Simulation summary

Task: estimate the RPBE on rescaled rev-vdW-DF2 geometries result for inward diffusion of H at the Mo/Si-terminated tetragonal MoSi2(110) surface (1.9 H atoms/nm², from its most stable site up to 2.15 Å deep to that 2.15 to 4.3 Å deep) (remark: not checked against measurements).
Answer: overall classical barrier height (ZPE excluded) 0.58 eV

Q: What does rev-vdW-DF2 give for Nb_4 supported on CH₃-passivated Si(111), every top-layer Si atom capped by a single CH₃ (best structure from the search, no reaction with the substrate) (remark: the same calculation in r2SCAN+rVV10 missed its lab check; rests on an intact structure that is metastable against reacting with the surface)?
A: The ΔE per atom relative to bulk metal is 3.31 eV and the ΔE of fission into supported clusters of size 2 and 2 is 5.04 eV.

Q: What does r²SCAN on HSE06 geometries give for a sulfur–oxygen defect pair (S_{O}–Oᵢ) in quartz (O₂Si) (space group P3₂21) (charge -1, spin 1/2, about C1 symmetry, nucleus: O with 2 Si at 1.61 to 1.62 Å, 2.8 Å from the atom with the most spin) (remark: this charge is never the stable one)?
A: The CQ(¹⁷O) is -5.82 MHz and the spin density integrated over the atom's Voronoi cell is 0.019 electrons.

Task: estimate the PBEsol on HSE06 geometries result for vanadium (V, which isn't a vacancy) on Si's site next to interstitial C in 4H-SiC (space group P63mc) (4H polytype, charge 0, spin 1/2, on the quasi-cubic site of Si, about Cs symmetry, nucleus: Si with 4 C at 1.86 to 1.90 Å, 3.11 Å from the atom with the most spin, mean of 2 alike) (remark: the isotropic part lacks core polarization).
Answer: isotropic hyperfine interaction with the ²⁹Si nucleus -27.6 MHz and ²⁹Si anisotropic hyperfine parameter b (with A∥ = a + 2b) -1.49 MHz